* rhombohedral TiNp3Rb3S8 [R-3m, rhombohedral]: r2SCAN+rVV10 average Bader volume of Rb 27.7 Å^3, average Bader volume of Np 20.8 Å^3, average Bader volume of Ti 9.9 Å^3, average Bader volume of S 31.6 Å^3
* HfTiS6 [Pm]: r2SCAN+rVV10 average Bader volume of Hf 11.6 Å^3, average Bader volume of Ti 9.0 Å^3, average Bader volume of S 22.6 Å^3
* orthorhombic AuKRb2O2 [Pnnm, orthorhombic]: r2SCAN+rVV10 average Bader volume of Rb 26.3 Å^3, average Bader volume of K 20.8 Å^3, average Bader volume of Au 32.8 Å^3, average Bader volume of O 16.6 Å^3
* monoclinic Zn2Au8Y [C2/m, monoclinic]: DFT-r2SCAN average Bader volume of Y 13.4 Å^3, average Bader volume of Au 19.8 Å^3, average Bader volume of Zn 11.3 Å^3
* rhombohedral CsAgB2F8 [R-3, rhombohedral]: DFT-r2SCAN average Bader volume of Cs 34.8 Å^3, average Bader volume of Ag 20.9 Å^3, average Bader volume of B 1.0 Å^3, average Bader volume of F 15.8 Å^3
* NbTe2 [R3m]: r2SCAN+rVV10 average Bader volume of Nb 16.0 Å^3, average Bader volume of Te 33.4 Å^3
* tetragonal ordered Cs0.5Li0.5Cl [P4/nmm, tetragonal]: r2SCAN+rVV10 average Bader volume of Cs 36.9 Å^3, average Bader volume of Li 3.7 Å^3, average Bader volume of Cl 34.3 Å^3
* triclinic Zr2PaNa3Se6 [P-1, triclinic]: DFT-r2SCAN average Bader volume of Na 9.3 Å^3, average Bader volume of Pa 21.2 Å^3, average Bader volume of Zr 15.5 Å^3, average Bader volume of Se 34.3 Å^3
* Ti3WCo2 [P4/mmm]: DFT-r2SCAN average Bader volume of Ti 10.0 Å^3, average Bader volume of W 21.3 Å^3, average Bader volume of Co 17.1 Å^3
* orthorhombic Co3TaB2 [Imma, orthorhombic]: DFT-r2SCAN average Bader volume of Ta 12.9 Å^3, average Bader volume of Co 10.0 Å^3, average Bader volume of B 7.4 Å^3
* tetragonal AgRhCa2 [P4/mmm, tetragonal]: DFT-r2SCAN average Bader volume of Ca 13.8 Å^3, average Bader volume of Rh 29.7 Å^3, average Bader volume of Ag 31.4 Å^3
* C12H17NOZn [P-1]: r2SCAN+rVV10 average Bader volume of N 12.5 Å^3, average Bader volume of H 6.8 Å^3, average Bader volume of Zn 13.5 Å^3, average Bader volume of C 9.9 Å^3, average Bader volume of O 14.7 Å^3
* triclinic V2Bi3NaO10 [P1, triclinic]: DFT-r2SCAN average Bader volume of Na 8.8 Å^3, average Bader volume of Bi 19.1 Å^3, average Bader volume of V 7.6 Å^3, average Bader volume of O 15.9 Å^3
* monoclinic BiLa4SbS2 [P2/m, monoclinic]: r2SCAN+rVV10 average Bader volume of La 23.9 Å^3, average Bader volume of Bi 43.2 Å^3, average Bader volume of Sb 42.2 Å^3, average Bader volume of S 30.3 Å^3
* titanium dioxide(H): DFT-r2SCAN average Bader volume of Ti 6.9 Å^3, average Bader volume of O 14.0 Å^3
* hexagonal LaBaTe2 [P63/mmc, hexagonal]: r2SCAN+rVV10 average Bader volume of Ba 30.7 Å^3, average Bader volume of La 25.0 Å^3, average Bader volume of Te 47.5 Å^3
* monoclinic GdNaSiS4 [P21, monoclinic]: DFT-r2SCAN average Bader volume of Na 10.3 Å^3, average Bader volume of Gd 16.7 Å^3, average Bader volume of Si 5.4 Å^3, average Bader volume of S 32.0 Å^3
* tetragonal Al2Fe3W [P4/mmm, tetragonal]: DFT-r2SCAN average Bader volume of W 15.8 Å^3, average Bader volume of Fe 15.5 Å^3, average Bader volume of Al 7.4 Å^3
* monoclinic UTl2S3 [P21/m, monoclinic]: r2SCAN+rVV10 average Bader volume of Tl 30.8 Å^3, average Bader volume of U 19.9 Å^3, average Bader volume of S 28.5 Å^3
* triclinic FeLiHP2O7 [P-1, triclinic]: r2SCAN+U average Bader volume of Li 3.8 Å^3, average Bader volume of Fe 9.8 Å^3, average Bader volume of H 1.3 Å^3, average Bader volume of P 2.8 Å^3, average Bader volume of O 15.1 Å^3
* orthorhombic PtIr2Mg8 [Immm, orthorhombic]: DFT-r2SCAN average Bader volume of Mg 6.4 Å^3, average Bader volume of Ir 47.9 Å^3, average Bader volume of Pt 46.5 Å^3
* ScNpO4 [Cmmm]: r2SCAN+U average Bader volume of Sc 8.7 Å^3, average Bader volume of Np 15.1 Å^3, average Bader volume of O 14.0 Å^3
* triclinic AgSbH2F8 [P-1, triclinic]: r2SCAN+rVV10 average Bader volume of Ag 20.1 Å^3, average Bader volume of Sb 8.1 Å^3, average Bader volume of H 1.1 Å^3, average Bader volume of F 14.8 Å^3
* tetragonal ordered Hg0.5Zn0.5O [I-42d, tetragonal]: DFT-r2SCAN average Bader volume of Hg 20.5 Å^3, average Bader volume of Zn 10.6 Å^3, average Bader volume of O 13.2 Å^3